First-principles data

rhombohedral rubidium tantalate (R3m) was studied in HSE06, where its calculated bandgap equals 3.9 eV. Within HSE06, Cu2MgGeSe4 (I-4) is found to have a calculated bandgap of 1.3 eV.